r2SCAN predicts that orthorhombic La₂SrO₄ in Pnma (temp. 300 K) has a lattice thermal conductivity within one 100 nm grain (a) of 1.2 W/(m K), a lattice thermal conductivity within one 100 nm grain (b) of 2.2 W/(m K) and a lattice thermal conductivity within one 100 nm grain (c) of 1.1 W/(m K).

r2SCAN gives rhombohedral LaRbO₂ in R-3m (temp. 600 K) a lattice thermal conductivity within one 100 nm grain (a) of 2.3 W/(m K), a lattice thermal conductivity within one 100 nm grain (b) of 2.3 W/(m K) and a lattice thermal conductivity within one 100 nm grain (c) of 1.0 W/(m K).

r2SCAN+U gives orthorhombic Mn₂ErO₅ in Pbam (temp. 600 K) a lattice thermal conductivity within one 100 nm grain (a) of 2.4 W/(m K), a lattice thermal conductivity within one 100 nm grain (b) of 3.5 W/(m K) and a lattice thermal conductivity within one 100 nm grain (c) of 3.9 W/(m K).

r2SCAN predicts that orthorhombic AuRb₃Ge₄ in Pmmn (temp. 300 K) has a lattice thermal conductivity within one 100 nm grain (a) of 0.36 W/(m K), a lattice thermal conductivity within one 100 nm grain (b) of 0.29 W/(m K) and a lattice thermal conductivity within one 100 nm grain (c) of 0.65 W/(m K).

r2SCAN+U gives rhombohedral InCoSr₃O₆ in R-3c (temp. 600 K) a lattice thermal conductivity within one 100 nm grain (a) of 2.3 W/(m K), a lattice thermal conductivity within one 100 nm grain (b) of 2.3 W/(m K) and a lattice thermal conductivity within one 100 nm grain (c) of 3.7 W/(m K).

r2SCAN+rVV10 predicts that hexagonal ZnKAs in P-6m2 (temp. 300 K) has a lattice thermal conductivity within one 100 nm grain (a) of 4.1 W/(m K), a lattice thermal conductivity within one 100 nm grain (b) of 4.1 W/(m K) and a lattice thermal conductivity within one 100 nm grain (c) of 1.1 W/(m K).

r2SCAN gives orthorhombic AuCs₃Ge₄ in Pmmn (temp. 300 K) a lattice thermal conductivity within one 100 nm grain (a) of 0.30 W/(m K), a lattice thermal conductivity within one 100 nm grain (b) of 0.24 W/(m K) and a lattice thermal conductivity within one 100 nm grain (c) of 0.48 W/(m K).

r2SCAN+U gives trigonal FeZnAgF₆ in P-31c (temp. 300 K) a lattice thermal conductivity within one 100 nm grain (a) of 1.7 W/(m K), a lattice thermal conductivity within one 100 nm grain (b) of 1.7 W/(m K) and a lattice thermal conductivity within one 100 nm grain (c) of 0.87 W/(m K).